Simulation summary

Compound, Symmetry, Functional, Absorption cross section per unit volume of a small sphere in water from 400 to 700 nm [μm²/μm³], Absorption cross section per unit volume of a small sphere in water from 700 to 1350 nm [μm²/μm³]
cubic La4MgNi, No. 216, r2SCAN meta-GGA, 18, 3.7
tetragonal PdCu2Zn4, No. 139, r2SCAN meta-GGA, 30, 1.6
rhombohedral Zr2CN, No. 166, r2SCAN meta-GGA, 23, 12
tetragonal ScMg4, No. 87, r2SCAN meta-GGA, 14, 5.0
monoclinic Ni4PdSe8, No. 12, r2SCAN meta-GGA, 24, 5.0
cubic YAgPd6O8, No. 200, r2SCAN meta-GGA, 17, 4.8
hexagonal YV2B6, No. 191, r2SCAN meta-GGA, 14, 4.6
tetragonal Ba2IrPdGe, No. 129, r2SCAN meta-GGA, 17, 7.2
tetragonal BaAu2Bi4, No. 136, r2SCAN+rVV10, 12, 3.9
CsPdH3, P63/mmc, r2SCAN meta-GGA, 31, 1.3
monoclinic Pd8As2S, No. 12, r2SCAN meta-GGA, 17, 5.6
tetragonal Ca2Ni4GaP3, No. 115, r2SCAN meta-GGA, 28, 7.3
hexagonal LuCo6Ge6, No. 191, r2SCAN meta-GGA, 12, 4.8
hexagonal NbCoGa, No. 189, r2SCAN meta-GGA, 7.9, 2.0
orthorhombic CaY2Zn4Si4, No. 71, r2SCAN meta-GGA, 12, 5.0
La2W2C3, C2/m, r2SCAN meta-GGA, 18, 5.7
rhombohedral Co2IrAl4, No. 166, r2SCAN meta-GGA, 21, 6.8
hexagonal NbRhP, No. 189, r2SCAN meta-GGA, 11, 4.1
Zr5SnSb2, I4/mcm, r2SCAN meta-GGA, 15, 6.0
tetragonal Pt5SiBi, No. 123, r2SCAN meta-GGA, 11, 3.1
CaLa4Se5, I4/m, r2SCAN+rVV10, 23, 28
Ba2ZnSn2, C2/m, r2SCAN meta-GGA, 13, 3.2
Sc2Pd5Zn, Pbam, r2SCAN meta-GGA, 10, 3.0
tetragonal CuAuO2, No. 98, r2SCAN meta-GGA, 10, 16